DFT results

When SiH3SiHSiH3 adsorbed on Si-terminated PtSi(011) (axes b < a < c) precovered with 3.8 CH2CHCH2 per nm² (A = 1.58 nm²) is calculated with r2SCAN+rVV10//rev-vdW-DF2 (remark: the same calculation in rev-vdW-DF2 missed its lab check on clean surfaces), the formation energy (against SiH4(g) and H2(g)) is -0.58 eV and the change in adsorption energy from the clean surface (positive if weaker) is 0.71 eV.
When a $\mathrm{H_{i}}$-$\mathrm{Sc_{Hf}}$ pair in m-HfO$_{2}$ (charge-state-specific ground-state geometry) is calculated with DD-r2SCAN (remark: the supercell may bias an open shell's anisotropy; not checked against measurements), the lowest principal value of the elastic dipole (positive if it expands the crystal) (charge +1, Fermi level at the valence band top) is -2.9 eV, the middle principal value of the elastic dipole (positive if it expands the crystal) (charge +1, Fermi level at the valence band top) is 0.3 eV and the highest principal value of the elastic dipole (positive if it expands the crystal) (charge +1, Fermi level at the valence band top) is 7.8 eV.
We ran PBEsol ΔSCF on r2SCAN+rVV10 geometries on a C atom (in C6H10; bonded to 2 C, and to C of the surface) of reacted 3-hexyne (turned into C7H13 (with CH3 from the slab, on Si)) on a-SiO$_{2}$ terminated by OSi(CH3)3 (2.1 nm⁻²) and OH (2.1 nm⁻²) (θ = 0.69 nm⁻²) (remark: its lab check passed, but had no case like this; one small patch, and a learned potential made the glass; the surface is metastable, as it has a lower form; other products may be lower) and found that its core-level C 1s binding energy (from the vacuum level of the adsorbate-free surface, calibrated to one measured line) is 289.30 eV.
When Be on C's site next to Be on C's site in C (Fd-3m) (charge 0, spin 1, about C3v symmetry, nucleus: C with 4 C at 1.52 to 1.55 Å, 1.52 Å from the atom with the most spin, mean of 6 alike) is calculated with r2SCAN on HSE06 geometries (remark: in a test radical the isotropic part was over 25% off the all-electron value), the isotropic ¹³C hyperfine coupling a is -1.80 MHz and the axial ¹³C hyperfine coupling b (A∥ = a + 2b) is 1.61 MHz.
We ran r2SCAN+rVV10 on the band of the bend of OH bonded to Ga and In (the lower in wavenumber of 2 such; one mode per cell) at the reacting site after the step O-Si(SiCl3)Cl2* + H2O → O-Si(SiCl3)Cl(OH)* + HCl (earlier: Si2Cl6 binds at O-H and loses Cl as HCl; SiCl3 = trichlorosilyl) on amorphous InGaZnO4 with 6.9 OH per nm² (1.2 nm² cell) (remark: such values missed their lab check in r2SCAN+rVV10; one small patch, and a learned potential made the glass; the product may have lower forms) and found that its harmonic wavenumber is 490 cm-1.
We ran DFT-HSE06 on a $\mathrm{Zr_{Al}}$-$\mathrm{C_{Al}}$ pair in α-Al$_{2}$O$_{3}$ (R-3c) (charge +1, spin 1/2, about C3 symmetry, nucleus: O with 1 C at 1.39 Å and 3 Al at 1.96 to 2.21 Å, 1.39 Å from the atom with the most spin, mean of 3 alike) (remark: this charge is never the stable one) and found that its net p spin on the atom (in its PAW sphere) is 0.039 electrons.
When an F atom (bonded to As of the surface) of reacted XeF2 (split into Xe (with no bond to the surface), F (on Ga) and F (on As)) on bare In0.5Ga0.5As(110) (coverage 0.69 per nm²) is calculated with PBEsol ΔSCF on r2SCAN+rVV10 geometries (remark: its lab check passed, but had no case like this; the alloy is an ordered stand-in; other products may be lower), the core-level F 1s binding energy (from the vacuum level of the adsorbate-free surface, calibrated to one measured line) is 689.20 eV.
We ran DFT-HSE06 on Ta on Zr's site next to interstitial H in monoclinic ZrO2 (P21/c) (charge +1, spin 1/2, about C1 symmetry, nucleus: Zr with 7 O at 2.05 to 2.28 Å, 3.43 Å from the atom with the most spin) (remark: hardly checked against measurements for such a metal; this charge is never the stable one; the isotropic part is numerically unsure by about 3 MHz; the isotropic part lacks core polarization) and found that its isotropic ⁹¹Zr hyperfine coupling a is -4.45 MHz.
We ran ωB97M-V/SMD//B3LYP-D4 on the third transition state in the aqueous cleavage of the Ti-N bond of Ti(OOH)(OH)2-NHTi(OH)3 (a cluster model of titanium nitride in peroxide) by H2O2 (keeping its O-O bond) (3 further explicit waters, etchant at 1 mol/L, a path on which the metal first binds the new group; at this point: H transfer) and found that its Ti-N Wiberg bond order (bond to the leaving group) is 0.50, its intrinsic atomic orbital charge on the central Ti is 1.42 e and its intrinsic atomic orbital charge on the leaving N is -0.90 e.
When an O atom (bonded to 2 In and 1 Zn; to 3 In and 1 Zn without the defect; 1.34 Å from the defect) at interstitial H (charge +1; as a hydroxyl; nearest metals Zn at 2.4 Å, Zn at 2.5 Å, In at 2.6 Å, In at 2.7 Å and In at 2.7 Å) in amorphous indium-zinc oxide (1:3 In:Zn) is calculated with LAK on r2SCAN geometries (remark: such values missed their lab check; a learned potential made the glass), the quadrupole coupling C_Q of ¹⁷O is 3.09 MHz.
We ran r2SCAN on HSE06 geometries on a $\mathrm{La_{Hf}}$-$\mathrm{F_{O}}$ pair in ordered Hf$_{0.5}$Zr$_{0.5}$O$_{2}$ (Pc) (polar orthorhombic phase, Hf and Zr in alternate (001) planes, charge +1, spin 1/2, on the O site with 1 Hf and 2 Zr at a mean 2.11 Å, about C1 symmetry, nucleus: O with 1 O at 2.07 Å, 1 Hf at 2.10 Å, 1 Zr at 2.11 Å and 1 La at 2.32 Å, with the most spin) (remark: a lower, rearranged state exists; in a test radical the isotropic part was over 25% off the all-electron value) and found that its isotropic ¹⁷O hyperfine coupling a is -83.1 MHz and its axial ¹⁷O hyperfine coupling b (A∥ = a + 2b) is -80.0 MHz.
When Zn(C$_{2}$H$_{5}$)$_{2}$F(a) + WOF$_{3}$(a) → WO(C$_{2}$H$_{5}$)F$_{3}$(a) + Zn(C$_{2}$H$_{5}$)F(a) on a W(110) surface is calculated with RPBE//rev-vdW-DF2 (remark: this method puts whole depositions too far uphill; an adsorbate has partly split), the reaction energy (each species adsorbed separately) is 0.19 eV.
We ran r2SCAN with HSE06 band edges on W on Zn's site in MgZn7Se8 (F-43m) (an ordered alloy, on the 4b site with 4 Se neighbours at a mean 2.47 Å) (remark: a further charge may be stable) and found that its highest stable charge is 2 e and its lowest stable charge is 0.00 e.
When In on Ga's site next to interstitial H in wurtzite GaN (P63mc) (net spin 1 μB at charge 0 and 0 μB at charge -1, in a metastable form at charge 0) is calculated with DFT-HSE06 (remark: one charge is never the lowest (negative U); the pair isn't bound at some charges), the mass-weighted displacement ΔQ between the charge states (0/-1) is 2.02 amu^½ Å and the largest displacement of an atom between the charge states (0/-1) is 0.24 Å.
We ran DFT-HSE06 on N-decorated O vacancy near the interface of amorphous ZrO$_{2}$ on amorphous Al$_{2}$O$_{3}$ (distance from interface 1 into the amorphous Al$_{2}$O$_{3}$: 0.1 Å) (remark: one site in one model; the passivant doesn't stay bonded at the defect; includes a wider rearrangement of the stack; an unsure charge correction; its depth differs with its charge; this method missed its lab check) and found that its transition level above valence band of amorphous ZrO2 (+5/+2) is 1.07 eV.
When N vacancy near the amorphous Al$_{2}$O$_{3}$/amorphous Si$_{3}$N$_{4}$ interface (0.3 Å into the amorphous Si3N4 from interface 1, total charge +1, reaction: among the atoms of the N vacancy + H2, a step that breaks Si-Si, Al-O, Al-O and H-H and forms Si-H, Si-H, Al-O and Al-H) is calculated with HSE06 + transition-state theory with a kT/h prefactor (remark: one path at one site in one model; a more direct path may be much lower; not checked against measurements), the log10 of the zero-point-corrected forward rate per second (at 125 °C) is 4.0, the log10 of the zero-point-corrected forward rate per second (at 400 °C) is 7.9, the log10 of the zero-point-corrected reverse rate per second (at 125 °C) is -1.5 and the log10 of the zero-point-corrected reverse rate per second (at 400 °C) is 4.6.
We ran transition-state theory on r2SCAN+rVV10 on isolated Pd_ad on pseudomorphic Pd_2ML/Mo(110) (remark: not checked against measurements; the adatom is partly embedded, or the surface buckles under it; probably depends on the cell's size; the added element's arrangement is assumed) and found that its rate per path of hopping in the easiest direction (25 °C) is 46000 s⁻¹, its rate per path of hopping in the easiest direction (100 °C) is 1.7e+06 s⁻¹, its rate per path of hopping in the easiest direction (250 °C) is 1e+08 s⁻¹ and its rate per path of hopping in the easiest direction (400 °C) is 1e+09 s⁻¹.
We ran r2SCAN+rVV10 with HSE06 band edges on La on Al's site in Al2SbAs (P-4m2) (an ordered alloy, in the growth that favours it most, with chemical potentials relative to the elements of -2.54 eV for La and 0 eV for Al) (remark: not converged with the cell's size; not checked against measurements) and found that its formation energy with Fermi level at valence band top (charge 0) is 2.33 eV, its formation energy with Fermi level at valence band top (charge -1) is 4.04 eV and its formation energy with Fermi level in mid gap is 2.33 eV.
When Ar trapped at a vacancy in Ir (Fm-3m) is calculated with DFT-r2SCAN (remark: not checked against measurements; the small cell strains the interstitial, raising its energy), the log10 of the vacancies per host atom needed to trap half of the Ar (100 °C) is -119.9, the log10 of the vacancies per host atom needed to trap half of the Ar (400 °C) is -66.7 and the log10 of the vacancies per host atom needed to trap half of the Ar (800 °C) is -42.1.
When $\mathrm{Pd_{Al}}$ in AlN (spin-polarized, total moment 1 μB at charge state -2 and 0 μB at charge state -3) is calculated with HISS (remark: this method missed its lab check), the transition level above valence band (-2/-3) is 5.15 eV and the transition level below conduction band (-2/-3) is 1.47 eV.
When an ordered monolayer of the amine C8H19N (R-NH2 → RNH2*, R = octyl) on clean rutile GeO$_{2}$ (110) surface (3.74 molecules per square nanometre, with 2 in the computational cell) is calculated with rev-vdW-DF2 (remark: this kind of calculation missed its lab check; sensitive to the slab's thickness), the monolayer thickness (from the uncoated surface's top atom to the molecules', not counting H) is 7.7 Å.
When the transition state of the gas-phase ligand exchange Ru(CH3)2Cl2 + Al(CH3)3 → Ru(CH3)3Cl + Al(CH3)2Cl (triplet path, step 2 of 2) is calculated with ωB97X-D3(BJ), the net spin population on the first reactant's atoms is 1.91.
When vacancy-mediated gold diffusion in Ni$_{2}$Al$_{3}$ (P-3m1) (substitutional on the Al site, paired with V_Al) is calculated with PBEsol on r2SCAN geometries (remark: not checked against measurements; activation energies built on it missed their lab check), the migration barrier (within the (001) plane) is 1.18 eV, the upper bound on the migration barrier (in all three dimensions) is 1.85 eV and the top of the highest hop in which the guest moves (above the lowest guest-vacancy pair) is 1.18 eV.
When interstitial-type O defect near the interface of an orthorhombic HfO$_{2}$(100) layer on non-crystalline SiO$_{2}$ (0.1 Å into the orthorhombic HfO2 from interface 1, bonded to 4 Hf at charge +1, bonded to 3 Hf at charge -2) is calculated with HISS (remark: one site in one model; the defect moves or rebonds away from this site; its depth differs with its charge; the same calculation in HSE06 missed its lab check), the effective correlation energy U (charge 0) is 1.86 eV and the effective correlation energy U (charge -1) is -1.73 eV.